Computed values

At the r²SCAN level, Pd15Sn4Sb in P4/mmm shows a reflectivity at 450 nm of 64 %, a reflectivity at 550 nm of 68 %, a reflectivity at 633 nm of 67 % and a reflectivity at 650 nm of 67 %.
At the r2SCAN+rVV10 level, La6AsP5 in C2/m shows a reflectivity at 450 nm of 30 %, a reflectivity at 550 nm of 31 %, a reflectivity at 633 nm of 33 % and a reflectivity at 650 nm of 34 %.
At the r²SCAN level, LaMg2Ru in Cmcm shows a reflectivity at 450 nm of 52 %, a reflectivity at 550 nm of 58 %, a reflectivity at 633 nm of 59 % and a reflectivity at 650 nm of 59 %.
At the r²SCAN level, Mg3RuAg2In3 in P-62m shows a reflectivity at 450 nm of 63 %, a reflectivity at 550 nm of 57 %, a reflectivity at 633 nm of 56 % and a reflectivity at 650 nm of 57 %.
According to r²SCAN, YAu2Sn in Fm-3m has a reflectivity at 450 nm of 57 %, a reflectivity at 550 nm of 68 %, a reflectivity at 633 nm of 75 % and a reflectivity at 650 nm of 77 %.
According to r²SCAN, V3Co in Pm-3n has a reflectivity at 450 nm of 64 %, a reflectivity at 550 nm of 73 %, a reflectivity at 633 nm of 70 % and a reflectivity at 650 nm of 70 %.
At the r²SCAN level, FeNi in Pmma shows a reflectivity at 450 nm of 63 %, a reflectivity at 550 nm of 63 %, a reflectivity at 633 nm of 59 % and a reflectivity at 650 nm of 58 %.
According to r²SCAN, Rh2TiIn in Fm-3m has a reflectivity at 450 nm of 54 %, a reflectivity at 550 nm of 42 %, a reflectivity at 633 nm of 48 % and a reflectivity at 650 nm of 49 %.
At the r²SCAN level, ZrCuGeSb in P4/nmm shows a reflectivity at 450 nm of 44 %, a reflectivity at 550 nm of 50 %, a reflectivity at 633 nm of 48 % and a reflectivity at 650 nm of 48 %.
According to r²SCAN, Ca2Cu5Au5 in Pmmm has a reflectivity at 450 nm of 52 %, a reflectivity at 550 nm of 61 %, a reflectivity at 633 nm of 69 % and a reflectivity at 650 nm of 71 %.
At the r²SCAN level, LaMg4Ni2 in Cmmm shows a reflectivity at 450 nm of 67 %, a reflectivity at 550 nm of 66 %, a reflectivity at 633 nm of 67 % and a reflectivity at 650 nm of 67 %.
According to r²SCAN, Sc2IrZn in P4/mmm has a reflectivity at 450 nm of 46 %, a reflectivity at 550 nm of 45 %, a reflectivity at 633 nm of 46 % and a reflectivity at 650 nm of 47 %.
According to r²SCAN, Hf4Pd7Ga6 in Im-3m has a reflectivity at 450 nm of 46 %, a reflectivity at 550 nm of 45 %, a reflectivity at 633 nm of 48 % and a reflectivity at 650 nm of 50 %.
At the r²SCAN level, Ti8FeRh3 in P4/mmm shows a reflectivity at 450 nm of 55 %, a reflectivity at 550 nm of 62 %, a reflectivity at 633 nm of 60 % and a reflectivity at 650 nm of 60 %.
According to r²SCAN, ZnInSn2 in P4/mmm has a reflectivity at 450 nm of 89 %, a reflectivity at 550 nm of 88 %, a reflectivity at 633 nm of 87 % and a reflectivity at 650 nm of 88 %.
According to r²SCAN, Ta3WB4 in Amm2 has a reflectivity at 450 nm of 46 %, a reflectivity at 550 nm of 55 %, a reflectivity at 633 nm of 57 % and a reflectivity at 650 nm of 57 %.
According to r²SCAN, CaRh2PdB in P4/mmm has a reflectivity at 450 nm of 61 %, a reflectivity at 550 nm of 56 %, a reflectivity at 633 nm of 56 % and a reflectivity at 650 nm of 56 %.
According to r²SCAN, ScSn in Pnma has a reflectivity at 450 nm of 45 %, a reflectivity at 550 nm of 45 %, a reflectivity at 633 nm of 47 % and a reflectivity at 650 nm of 47 %.
According to r²SCAN, NbWMoMn in F-43m has a reflectivity at 450 nm of 63 %, a reflectivity at 550 nm of 59 %, a reflectivity at 633 nm of 63 % and a reflectivity at 650 nm of 64 %.
At the r²SCAN level, LaScZn2Al2 in P-3m1 shows a reflectivity at 450 nm of 47 %, a reflectivity at 550 nm of 52 %, a reflectivity at 633 nm of 52 % and a reflectivity at 650 nm of 52 %.
According to r²SCAN, YbIrSi in Pnma has a reflectivity at 450 nm of 41 %, a reflectivity at 550 nm of 42 %, a reflectivity at 633 nm of 47 % and a reflectivity at 650 nm of 48 %.
At the r²SCAN level, Y4Ru3Rh in P4/mmm shows a reflectivity at 450 nm of 35 %, a reflectivity at 550 nm of 43 %, a reflectivity at 633 nm of 48 % and a reflectivity at 650 nm of 49 %.
At the r²SCAN level, Y5IrAu2 in Pbam shows a reflectivity at 450 nm of 38 %, a reflectivity at 550 nm of 47 %, a reflectivity at 633 nm of 53 % and a reflectivity at 650 nm of 52 %.
According to r²SCAN, Ru4Al3B2 in P4/mmm has a reflectivity at 450 nm of 42 %, a reflectivity at 550 nm of 42 %, a reflectivity at 633 nm of 45 % and a reflectivity at 650 nm of 46 %.
At the r²SCAN level, Mg3Ag2Zn in Cmmm shows a reflectivity at 450 nm of 85 %, a reflectivity at 550 nm of 83 %, a reflectivity at 633 nm of 82 % and a reflectivity at 650 nm of 81 %.
According to r²SCAN, RhAu2Zn in P4/mmm has a reflectivity at 450 nm of 50 %, a reflectivity at 550 nm of 50 %, a reflectivity at 633 nm of 53 % and a reflectivity at 650 nm of 54 %.
According to r²SCAN, Mg2PdGa in P2_1/m has a reflectivity at 450 nm of 61 %, a reflectivity at 550 nm of 68 %, a reflectivity at 633 nm of 70 % and a reflectivity at 650 nm of 72 %.
At the r²SCAN level, Pt2Ag4Au3 in P-1 shows a reflectivity at 450 nm of 52 %, a reflectivity at 550 nm of 59 %, a reflectivity at 633 nm of 63 % and a reflectivity at 650 nm of 64 %.
At the r²SCAN level, Mg2Ru5GaP2 in P4/mbm shows a reflectivity at 450 nm of 39 %, a reflectivity at 550 nm of 46 %, a reflectivity at 633 nm of 42 % and a reflectivity at 650 nm of 40 %.
At the r²SCAN level, LaNi2Si in P63/mmc shows a reflectivity at 450 nm of 47 %, a reflectivity at 550 nm of 50 %, a reflectivity at 633 nm of 55 % and a reflectivity at 650 nm of 55 %.
At the r²SCAN level, LaPdSn3 in I4mm shows a reflectivity at 450 nm of 59 %, a reflectivity at 550 nm of 59 %, a reflectivity at 633 nm of 60 % and a reflectivity at 650 nm of 60 %.
According to r²SCAN, Rh2AgSn4 in R-3m has a reflectivity at 450 nm of 52 %, a reflectivity at 550 nm of 51 %, a reflectivity at 633 nm of 55 % and a reflectivity at 650 nm of 56 %.